Calculated properties

| compound | theory | shortest Ir-Ir bond length at the adsorbate/surface interface [angstrom] | intra-adsorbate Ir–C bond length [angstrom] | intra-adsorbate C–O bond length [angstrom] |
|---|---|---|---|---|
| Ir(CO)2_ads on iridium (100) | rev-vdW-DF2 | 2.66 | 1.89 | 1.15 |